Relaxed structures from a DFT study of Te on As's site next to a vacancy of Ga in InGaAs2 (P-4m2)

They can include metastable forms and reference structures, such as a clean host or a free molecule. Learned potentials proposed many of the starting structures, and made any amorphous part.

A periodic cell (As127Ga63In64Te, charge -2), relaxed in DD-r2SCAN (8% exact exchange):
255
Lattice="-16.578 0 11.8196 16.578 0 11.8196 0 16.578 -11.8196" pbc="T T T"
As -0.007 14.521 -10.252
Ga -2.055 14.512 -8.859
In 0 8.274 -5.898
In -4.146 12.433 -5.91
In -0.008 12.423 -5.91
As 0.005 6.21 -4.298
As -4.146 10.36 -4.315
As -0.001 10.355 -4.31
As 4.144 10.355 -4.31
As -8.289 14.506 -4.316
As -4.145 14.51 -4.321
As -0.008 14.487 -4.302
As 4.151 14.487 -4.302
As 8.288 14.51 -4.321
Ga -6.22 10.361 -2.954
Ga -6.214 14.508 -2.958
Ga 10.357 14.508 -2.958
Ga -2.075 6.205 -2.944
Ga 2.072 6.182 -2.912
Ga 2.072 10.346 -2.944
Ga -2.075 10.351 -2.949
Ga 6.218 10.351 -2.949
Ga -10.361 14.519 -2.949
Ga -2.08 14.497 -2.947
Ga 2.072 14.504 -2.948
Ga 6.223 14.497 -2.947
As -2.068 8.285 -1.588
As 2.072 8.281 -1.582
As -6.218 12.434 -1.593
As -2.077 12.426 -1.588
As 2.072 12.429 -1.592
As 6.22 12.426 -1.588
In -8.291 8.29 -0.001
In -4.143 8.281 0.003
In 0.001 8.258 0.022
In 4.142 8.258 0.022
In 8.286 8.281 0.003
In -12.429 12.444 -0.001
In -8.292 12.442 0.005
In -4.148 12.43 0.006
In -0.001 12.428 0.006
In 4.144 12.428 0.006
In 8.292 12.43 0.006
In 12.435 12.442 0.005
In -0.02 0.136 0.073
In -0.018 4.04 0.086
In 4.161 4.04 0.086
As -4.177 2.075 1.592
As -8.291 6.217 1.594
As -4.141 6.212 1.594
As 0.018 6.199 1.604
As 4.125 6.199 1.604
As 8.284 6.212 1.594
As -12.434 10.359 1.59
As -8.291 10.362 1.595
As -4.143 10.358 1.598
As 0.002 10.358 1.595
As 4.142 10.358 1.595
As 8.286 10.358 1.598
As 12.434 10.362 1.595
As -12.428 14.521 1.568
As -8.297 14.514 1.595
As -4.143 14.51 1.592
As 0.001 14.51 1.592
As 4.143 14.51 1.592
As 8.287 14.51 1.592
As 12.44 14.514 1.595
As 0.139 2.081 1.759
As 4.004 2.081 1.759
Ga -2.026 2.096 2.84
Ga -6.212 6.212 2.949
Ga -14.506 14.386 2.91
Ga -6.222 14.512 2.95
Ga 10.365 14.512 2.95
Ga -2.051 6.199 2.951
Ga 2.072 6.168 3.05
Ga 6.194 6.199 2.951
Ga -10.366 10.355 2.956
Ga -6.217 10.359 2.956
Ga -2.066 10.358 2.961
Ga 2.072 10.374 2.966
Ga 6.209 10.358 2.961
Ga 10.36 10.359 2.956
Ga -10.38 14.512 2.96
Ga -2.071 14.51 2.957
Ga 2.072 14.518 2.96
Ga 6.214 14.51 2.957
As 2.072 3.997 4.131
Te 2.072 0.126 4.19
As -2.087 0.023 4.285
As -6.216 4.145 4.316
As -2.057 4.132 4.303
As 6.201 4.132 4.303
As -10.364 8.283 4.319
As -6.215 8.287 4.314
As -2.066 8.286 4.313
As 2.072 8.314 4.314
As 6.209 8.286 4.313
As 10.358 8.287 4.314
As -14.506 12.373 4.325
As -10.359 12.429 4.313
As -6.217 12.436 4.312
As -2.069 12.437 4.318
As 6.212 12.438 4.318
As 10.361 12.436 4.312
As 14.502 12.429 4.313
As 2.072 12.451 4.319
In 0.115 4.19 5.8
In 4.028 4.19 5.8
In -8.291 0.002 5.911
In -4.138 0.003 5.891
In -12.434 4.138 5.926
In -8.284 4.145 5.91
In -4.116 4.146 5.887
In 8.259 4.146 5.887
In 12.428 4.145 5.91
In -12.434 8.274 5.922
In -8.286 8.285 5.909
In -4.135 8.287 5.904
In 0.009 8.289 5.912
In 4.134 8.289 5.912
In 8.279 8.287 5.904
In 12.429 8.285 5.909
In -12.426 12.423 5.909
In -8.289 12.433 5.91
In -4.145 12.436 5.908
In 0.003 12.445 5.92
In 4.141 12.445 5.92
In 8.288 12.436 5.908
In -0.081 -0.001 5.96
In 4.224 -0.001 5.96
As -12.438 2.074 7.525
As -8.287 2.074 7.505
As -4.139 2.076 7.492
As 0.001 2.126 7.471
As 4.142 2.126 7.471
As 8.282 2.076 7.492
As 12.43 2.074 7.505
As -12.439 6.21 7.521
As -8.289 6.217 7.506
As -4.142 6.214 7.497
As -0.003 6.206 7.491
As 4.147 6.206 7.491
As 8.285 6.214 7.497
As 12.432 6.217 7.506
As -8.289 10.36 7.504
As -4.146 10.36 7.501
As -0.002 10.366 7.506
As 4.145 10.367 7.506
As 8.289 10.36 7.501
As -4.146 14.506 7.504
As 0.005 14.513 7.518
As 4.138 14.513 7.518
Ga -2.056 2.086 8.842
Ga 2.072 2.072 8.831
Ga 6.199 2.086 8.842
Ga 2.072 6.226 8.843
Ga -14.506 2.078 8.917
Ga -10.355 2.076 8.88
Ga -6.206 2.074 8.856
Ga 10.35 2.074 8.855
Ga 14.498 2.076 8.88
Ga -10.36 6.205 8.875
Ga -6.209 6.216 8.858
Ga -2.063 6.221 8.852
Ga 6.207 6.221 8.852
Ga 10.352 6.216 8.858
Ga -6.215 10.361 8.866
Ga -2.073 10.367 8.864
Ga 2.072 10.373 8.869
Ga 6.216 10.367 8.864
Ga -2.074 14.519 8.871
Ga 2.072 14.544 8.903
As -10.374 -0.001 10.233
As -6.214 0.001 10.221
As -2.069 0.007 10.212
As 2.072 0.007 10.216
As 6.212 0.007 10.212
As 10.358 0.001 10.221
As -10.378 4.147 10.237
As -6.214 4.146 10.22
As -2.073 4.15 10.22
As 2.072 4.146 10.207
As 6.216 4.15 10.22
As 10.357 4.146 10.22
As 14.521 4.147 10.237
As -10.367 8.285 10.231
As -6.218 8.288 10.225
As -2.074 8.291 10.222
As 2.072 8.292 10.221
As 6.218 8.291 10.222
As 10.361 8.288 10.225
As -6.216 12.434 10.226
As -2.077 12.436 10.222
As 2.072 12.442 10.229
As 6.22 12.436 10.222
As -14.506 4.136 10.287
In -8.295 0.013 11.813
In -4.139 0.004 11.811
In 0 0.001 11.812
In 4.144 0.001 11.812
In 8.283 0.004 11.811
In 12.438 0.013 11.813
In -8.294 4.139 11.812
In -4.142 4.146 11.814
In 0.005 4.144 11.806
In 4.138 4.145 11.806
In 8.285 4.146 11.814
In 12.437 4.139 11.812
In -4.144 8.29 11.818
In 0 8.288 11.814
In 4.144 8.288 11.814
In -0.006 12.444 11.819
In -12.415 0.136 11.892
As -8.258 2.075 13.412
As -4.126 2.074 13.411
As 0.006 2.074 13.408
As 4.138 2.074 13.408
As 8.27 2.074 13.41
As -4.143 6.217 13.414
As 0.001 6.213 13.41
As 4.142 6.213 13.41
As 0 10.359 13.409
Ga -10.409 2.096 14.659
Ga -6.202 2.077 14.764
Ga -2.062 2.074 14.774
Ga 2.072 2.072 14.776
Ga 6.205 2.074 14.774
Ga 10.345 2.077 14.764
Ga -6.223 6.212 14.768
Ga -2.07 6.211 14.774
Ga 2.072 6.2 14.775
Ga 6.214 6.211 14.774
Ga 2.072 10.322 14.772
Ga -2.069 10.355 14.776
As -10.348 0.023 16.105
As -6.209 0.004 16.132
As -2.066 0.003 16.14
As 2.072 0.007 16.144
As 6.209 0.003 16.14
As 10.352 0.004 16.132
As -6.219 4.145 16.135
As -2.068 4.143 16.141
As 2.072 4.137 16.144
As 6.212 4.143 16.141
As -2.07 8.283 16.139
As 2.072 8.263 16.141
In -8.296 0.003 17.711
In -4.144 0.002 17.731
In 0.001 0.009 17.746
In 4.142 0.009 17.746
In 0 4.138 17.746
As 0.003 2.074 19.345
As -2.06 -0.001 22.052
As 2.072 0.014 22.102

A periodic cell (As127Ga63In64Te, charge -1, net moment 1 μB), relaxed in r2SCAN:
255
Lattice="-16.6121 0 11.8449 16.6121 0 11.8449 0 16.6121 -11.8449" pbc="T T T"
As 0.021 14.517 -10.218
Ga -2.075 14.545 -8.892
Ga 2.096 14.569 -8.775
As -2.061 16.607 -7.506
In 4.054 16.591 -5.995
In 0.002 8.303 -5.917
In -4.148 12.46 -5.927
In 0.008 12.462 -5.918
In 4.148 12.461 -5.915
In -4.143 16.607 -5.921
In 8.296 16.609 -5.927
As 0.008 14.561 -4.352
As 0.003 6.228 -4.314
As -4.152 10.384 -4.325
As 0 10.381 -4.321
As 4.155 10.379 -4.319
As -8.312 14.539 -4.313
As -4.154 14.533 -4.322
As 4.156 14.547 -4.333
As 8.304 14.533 -4.324
Ga -6.229 10.384 -2.962
Ga -2.075 10.383 -2.96
Ga 2.077 10.378 -2.955
Ga 6.229 10.379 -2.958
Ga -6.229 14.535 -2.958
Ga -2.061 14.544 -2.979
Ga 2.078 14.533 -2.979
Ga 6.22 14.535 -2.969
Ga 10.375 14.531 -2.964
Ga 2.084 6.226 -2.946
Ga -10.391 14.541 -2.943
As -2.074 8.309 -1.594
As 2.077 8.306 -1.589
As -6.228 12.458 -1.596
As -2.071 12.467 -1.607
As 2.077 12.461 -1.602
As 6.229 12.459 -1.6
As 10.373 16.61 -1.603
In -0.022 4.239 -0.05
In -8.31 8.308 0
In -4.154 8.309 0
In 0 8.306 0.016
In 4.154 8.298 0.014
In 8.307 8.302 0.005
In -12.458 12.467 0.014
In -8.305 12.463 0.005
In -4.146 12.461 -0.003
In 0.002 12.464 -0.003
In 4.152 12.46 -0.002
In 8.302 12.458 0
In 12.458 12.456 0
In 12.442 16.601 0.001
In 4.154 4.109 0.095
As -4.221 2.077 1.586
As -8.313 6.227 1.596
As -4.161 6.235 1.602
As 0.021 6.249 1.627
As 4.143 6.243 1.62
As 8.308 6.229 1.603
As -12.46 10.376 1.599
As -8.309 10.382 1.601
As -4.151 10.385 1.6
As 0.002 10.394 1.601
As 4.152 10.389 1.599
As 8.304 10.383 1.601
As 12.461 10.38 1.6
As -12.469 14.522 1.62
As -8.304 14.536 1.603
As -4.146 14.539 1.595
As 0.003 14.543 1.594
As 4.151 14.542 1.594
As 8.299 14.539 1.596
As 12.451 14.531 1.602
Te 0.128 2.077 1.719
As 4.109 2.077 1.724
Ga -2.206 2.077 2.998
Ga 6.223 2.077 2.955
Ga -6.239 6.227 2.962
Ga -2.075 6.22 2.953
Ga 6.224 6.214 2.967
Ga -10.387 10.386 2.966
Ga -6.232 10.383 2.96
Ga -2.072 10.381 2.965
Ga 2.079 10.401 2.968
Ga 6.226 10.379 2.966
Ga 10.38 10.382 2.96
Ga 14.54 10.384 2.965
Ga -6.226 14.54 2.957
Ga -2.07 14.538 2.959
Ga 2.077 14.546 2.961
Ga 6.224 14.538 2.961
Ga 10.373 14.538 2.962
Ga -10.388 14.551 2.967
Ga 2.096 6.196 3.069
As 2.117 0.139 4.135
As 2.117 4.014 4.135
As -6.232 4.153 4.33
As -2.061 4.159 4.339
As 6.224 4.151 4.338
As -10.383 8.303 4.325
As -6.232 8.304 4.326
As -2.071 8.302 4.323
As 2.077 8.34 4.328
As 6.226 8.304 4.325
As 10.381 8.305 4.32
As -14.535 12.425 4.328
As -10.386 12.461 4.325
As -6.231 12.46 4.32
As -2.073 12.462 4.325
As 2.077 12.477 4.327
As 6.229 12.462 4.324
As 10.38 12.461 4.326
As 14.541 12.463 4.323
In 0.135 0.002 5.828
In 0.135 4.151 5.828
In -8.309 0.001 5.93
In -12.459 4.15 5.933
In -8.309 4.152 5.93
In -4.143 4.159 5.924
In 4.054 4.175 5.85
In 8.296 4.156 5.918
In 12.46 4.154 5.92
In -12.458 8.305 5.926
In -8.309 8.303 5.927
In -4.148 8.305 5.918
In 0.008 8.303 5.927
In 4.148 8.304 5.929
In 8.301 8.306 5.919
In 12.457 8.311 5.917
In -8.311 12.459 5.92
In -4.156 12.455 5.917
In 0.002 12.462 5.928
In 4.154 12.46 5.926
In 8.303 12.463 5.927
As -12.462 2.077 7.536
As -8.312 2.077 7.532
As -4.149 2.077 7.515
As 0.021 2.077 7.459
As 4.147 2.077 7.461
As 8.301 2.077 7.515
As 12.454 2.077 7.519
As -12.458 6.229 7.527
As -8.312 6.226 7.532
As -4.154 6.232 7.523
As 0.008 6.205 7.493
As 4.156 6.219 7.512
As 8.304 6.232 7.52
As 12.451 6.235 7.514
As -8.306 10.382 7.522
As -4.152 10.381 7.52
As 0 10.384 7.524
As 4.155 10.386 7.526
As 8.306 10.383 7.521
As -4.161 14.53 7.515
As 0.003 14.537 7.531
As 4.154 14.536 7.527
Ga -2.045 2.077 8.843
Ga 2.086 2.077 8.837
Ga 6.198 2.077 8.846
Ga -14.537 2.077 8.91
Ga -10.389 2.077 8.908
Ga -6.225 2.077 8.883
Ga 10.371 2.077 8.879
Ga -10.391 6.225 8.902
Ga -6.229 6.231 8.887
Ga -2.061 6.221 8.866
Ga 2.078 6.232 8.866
Ga 6.22 6.23 8.876
Ga 10.375 6.234 8.881
Ga 14.524 6.242 8.874
Ga -6.229 10.381 8.883
Ga -2.075 10.382 8.885
Ga 2.077 10.387 8.889
Ga 6.229 10.386 8.887
Ga -2.088 14.524 8.874
Ga 2.084 14.539 8.899
As -6.227 0 10.247
As -2.067 0.008 10.228
As 2.077 0.005 10.225
As 6.221 0.005 10.23
As -2.067 4.145 10.228
As 2.077 4.148 10.225
As 6.221 4.148 10.23
As -6.227 4.153 10.247
As 10.373 4.155 10.242
As 14.507 4.163 10.229
As -6.228 8.307 10.249
As -2.071 8.299 10.238
As 2.077 8.304 10.243
As 6.229 8.306 10.245
As 10.381 8.309 10.247
As -6.231 12.456 10.247
As -2.105 16.603 10.229
As -10.398 0.004 10.274
As -10.398 4.149 10.274
As -14.506 4.156 10.27
As -10.383 8.307 10.253
As -2.074 12.456 10.251
As 2.077 12.459 10.256
As 6.229 12.458 10.253
As 2.106 16.609 10.27
In -4.14 0.003 11.836
In 0.009 0.002 11.83
In 4.146 0.001 11.83
In 8.29 0 11.835
In -4.14 4.15 11.836
In 0.009 4.151 11.83
In 4.146 4.152 11.83
In 8.29 4.153 11.835
In 12.442 4.164 11.846
In -4.146 8.304 11.842
In 0.002 8.302 11.842
In 4.152 8.305 11.843
In -0.022 16.526 11.795
In -12.458 0.044 11.939
In -8.306 0.003 11.852
In -8.306 4.15 11.852
In 0 12.459 11.861
As -8.29 2.077 13.448
As -4.143 2.076 13.44
As 0.002 2.077 13.436
As 4.142 2.077 13.436
As 8.278 2.077 13.438
As -4.146 6.226 13.44
As 0.003 6.222 13.439
As 4.151 6.223 13.439
As 0.002 10.371 13.446
Ga -6.218 2.077 14.808
Ga -2.068 2.076 14.804
Ga 2.073 2.077 14.805
Ga 6.21 2.077 14.806
Ga 10.339 2.077 14.811
Ga -6.226 6.225 14.802
Ga -2.07 6.227 14.804
Ga 2.077 6.219 14.806
Ga 6.224 6.227 14.806
Ga 2.079 10.365 14.813
As -10.388 0.002 16.183
As -6.227 0 16.17
As -2.071 0.001 16.171
As 2.078 0.006 16.173
As 6.226 0.002 16.172
As 10.38 0 16.175
As 2.078 4.147 16.173
As -6.227 4.153 16.17
As -2.071 4.152 16.171
As 6.226 4.151 16.172
As -2.073 8.303 16.17
As 2.077 8.288 16.172
In -4.152 -0.001 17.765
In 0.003 0 17.775
In 4.153 0.003 17.778
In 0.002 4.153 17.775
As 0.004 2.076 19.376
Ga -2.08 2.077 20.722

A periodic cell (As127Ga63In64Te, charge -2), relaxed in r2SCAN:
255
Lattice="-16.6121 0 11.8449 16.6121 0 11.8449 0 16.6121 -11.8449" pbc="T T T"
As -0.006 14.551 -10.273
Ga -2.059 14.541 -8.878
In 0 8.291 -5.911
In -0.009 12.449 -5.923
In -4.154 12.459 -5.922
In -0.081 16.61 -5.872
In 4.232 16.61 -5.872
As 0.005 6.222 -4.306
As -4.155 10.381 -4.323
As -0.001 10.376 -4.318
As 4.153 10.376 -4.318
As -8.306 14.536 -4.324
As -4.153 14.54 -4.329
As -0.007 14.517 -4.31
As 4.159 14.517 -4.309
As 8.305 14.54 -4.329
Ga -2.079 6.218 -2.95
Ga -6.232 10.382 -2.96
Ga -2.079 10.372 -2.955
Ga 6.231 10.372 -2.955
Ga -10.383 14.549 -2.955
Ga -6.227 14.538 -2.964
Ga -2.084 14.527 -2.953
Ga 2.076 14.534 -2.953
Ga 6.236 14.527 -2.953
Ga 10.378 14.538 -2.964
Ga 2.076 6.195 -2.918
Ga 2.076 10.367 -2.95
As -2.072 8.302 -1.593
As 2.076 8.298 -1.586
As -6.231 12.46 -1.598
As -2.081 12.452 -1.592
As 2.076 12.454 -1.596
As 6.233 12.452 -1.592
In -4.151 8.298 0.003
In 0.001 8.275 0.022
In 4.151 8.275 0.022
In 8.303 8.298 0.003
In -12.455 12.47 -0.001
In -8.309 12.468 0.005
In -4.157 12.455 0.006
In -0.001 12.454 0.006
In 4.153 12.454 0.006
In 8.309 12.455 0.006
In 12.461 12.468 0.005
In -0.02 0.138 0.074
In -0.018 4.048 0.087
In 4.17 4.048 0.087
As -4.185 2.079 1.597
As -8.308 6.23 1.598
As -4.149 6.224 1.599
As 0.018 6.212 1.608
As 4.134 6.212 1.608
As 8.301 6.224 1.599
As -12.46 10.38 1.594
As -8.308 10.383 1.599
As -4.152 10.379 1.603
As 0.002 10.379 1.599
As 4.15 10.379 1.599
As 8.303 10.379 1.603
As 12.46 10.383 1.599
As -8.314 14.545 1.599
As -4.152 14.54 1.597
As 0.001 14.54 1.597
As 4.151 14.54 1.597
As 8.304 14.54 1.597
As 12.466 14.545 1.599
As -12.454 14.551 1.572
As 0.142 2.086 1.767
As 4.009 2.086 1.767
Ga -2.029 2.1 2.846
Ga -14.536 14.415 2.916
Ga -6.224 6.225 2.955
Ga -2.055 6.212 2.957
Ga 6.207 6.212 2.957
Ga -10.387 10.376 2.962
Ga -6.23 10.381 2.962
Ga -2.07 10.379 2.968
Ga 2.076 10.395 2.972
Ga 6.222 10.38 2.968
Ga 10.382 10.381 2.962
Ga -10.401 14.541 2.967
Ga -6.235 14.542 2.956
Ga -2.075 14.54 2.963
Ga 2.076 14.548 2.966
Ga 6.227 14.54 2.963
Ga 10.387 14.542 2.956
Ga 2.076 6.181 3.056
As 2.076 4.002 4.135
Te 2.076 0.13 4.195
As -2.09 0.024 4.293
As -2.061 4.14 4.312
As 6.213 4.14 4.312
As -6.229 4.153 4.324
As -10.386 8.3 4.327
As -6.228 8.304 4.322
As -2.07 8.302 4.321
As 2.076 8.331 4.322
As 6.222 8.302 4.321
As 10.38 8.304 4.322
As -14.536 12.399 4.333
As -10.38 12.454 4.321
As -6.23 12.462 4.32
As -2.073 12.463 4.326
As 2.076 12.477 4.327
As 6.225 12.463 4.326
As 10.382 12.462 4.32
As 14.532 12.454 4.321
In 0.117 4.197 5.811
In 4.035 4.197 5.811
In -8.308 0.003 5.924
In -4.147 0.003 5.904
In -12.46 4.147 5.939
In -8.301 4.154 5.922
In -4.124 4.155 5.899
In 8.276 4.155 5.899
In 12.453 4.154 5.922
In -12.46 8.291 5.934
In -8.303 8.302 5.922
In -4.144 8.304 5.916
In 0.009 8.306 5.925
In 4.143 8.306 5.925
In 8.296 8.304 5.916
In 12.455 8.302 5.922
In -12.452 12.449 5.922
In -8.306 12.459 5.923
In -4.154 12.462 5.921
In 0.003 12.471 5.933
In 4.149 12.471 5.933
In 8.306 12.462 5.921
As -12.464 2.078 7.543
As -8.304 2.078 7.522
As -4.147 2.08 7.509
As 0.001 2.131 7.487
As 4.15 2.131 7.487
As 8.299 2.08 7.509
As 12.456 2.078 7.522
As -12.465 6.222 7.539
As -8.306 6.23 7.523
As -4.15 6.227 7.514
As -0.003 6.218 7.507
As 4.155 6.218 7.507
As 8.302 6.227 7.514
As 12.457 6.23 7.523
As -8.306 10.381 7.522
As -4.154 10.382 7.518
As -0.002 10.388 7.523
As 4.154 10.388 7.523
As 8.306 10.382 7.518
As -4.154 14.536 7.521
As 0.005 14.543 7.536
As 4.147 14.543 7.536
Ga 2.076 2.076 8.849
Ga -14.536 2.082 8.936
Ga -10.377 2.08 8.899
Ga -6.219 2.078 8.874
Ga -2.06 2.09 8.861
Ga 6.212 2.09 8.861
Ga 10.371 2.078 8.874
Ga 14.528 2.08 8.899
Ga -10.381 6.218 8.894
Ga -6.222 6.229 8.877
Ga -2.067 6.233 8.87
Ga 2.076 6.238 8.861
Ga 6.219 6.233 8.87
Ga 10.374 6.229 8.877
Ga -6.228 10.382 8.884
Ga -2.077 10.388 8.883
Ga 2.076 10.395 8.887
Ga 6.229 10.388 8.883
Ga -2.078 14.549 8.89
Ga 2.076 14.574 8.923
As -6.227 0.001 10.242
As -2.073 0.007 10.233
As 2.076 0.007 10.237
As 6.225 0.007 10.233
As 10.379 0.001 10.242
As -6.227 4.155 10.241
As -2.077 4.158 10.24
As 2.076 4.154 10.228
As 6.229 4.158 10.24
As 10.379 4.155 10.241
As -6.231 8.306 10.246
As -2.078 8.308 10.242
As 2.076 8.309 10.242
As 6.23 8.308 10.242
As 10.383 8.306 10.246
As -6.229 12.46 10.247
As -2.081 12.462 10.243
As 6.233 12.462 10.243
As -10.397 -0.001 10.254
As -14.536 4.144 10.31
As -10.4 4.156 10.259
As 14.552 4.156 10.259
As -10.388 8.302 10.252
As 2.076 12.467 10.25
In -8.312 0.013 11.838
In -4.148 0.004 11.836
In -0.001 0.001 11.837
In 4.152 0.001 11.837
In 8.3 0.004 11.836
In 12.464 0.013 11.838
In -8.311 4.147 11.837
In 12.463 4.147 11.837
In -4.151 4.155 11.839
In 0.005 4.153 11.831
In 4.147 4.153 11.831
In 8.302 4.155 11.839
In -4.152 8.307 11.843
In 0 8.305 11.839
In 4.152 8.305 11.839
In 8.304 8.307 11.843
In -0.006 12.47 11.844
In -12.441 0.138 11.919
As -8.276 2.079 13.442
As -4.135 2.078 13.44
As 0.006 2.079 13.438
As 4.146 2.079 13.438
As 8.287 2.078 13.44
As -4.152 6.23 13.443
As 0.001 6.225 13.439
As 4.151 6.225 13.439
As 0 10.38 13.439
Ga -10.431 2.1 14.691
Ga -6.215 2.081 14.796
Ga -2.066 2.078 14.805
Ga 2.076 2.076 14.808
Ga 6.218 2.078 14.805
Ga 10.366 2.081 14.796
Ga -6.236 6.225 14.8
Ga -2.075 6.224 14.806
Ga 2.076 6.213 14.807
Ga 6.226 6.224 14.806
Ga 2.076 10.343 14.804
Ga -2.073 10.376 14.807
As -10.37 0.024 16.138
As -6.222 0.004 16.166
As -2.07 0.003 16.173
As 2.076 0.007 16.177
As 6.222 0.003 16.173
As 10.373 0.004 16.166
As 2.076 4.146 16.177
As -6.232 4.153 16.169
As -2.073 4.151 16.174
As 6.225 4.151 16.174
As -2.075 8.3 16.172
As 2.076 8.28 16.175
In -8.314 0.003 17.749
In -4.152 0.003 17.769
In 0.001 0.009 17.784
In 4.151 0.009 17.784
In 0 4.147 17.784
As 0.003 2.078 19.388
As -2.064 -0.001 22.099
As 2.076 0.014 22.149
